Computed values

HSE03 predicts that the (11$\bar{2}$0) face of Y$_{2}$NiAs$_{2}$ (P6$_{3}$/mmc, hexagonal) (8.1 Å film) has an electron affinity of 3.45 eV.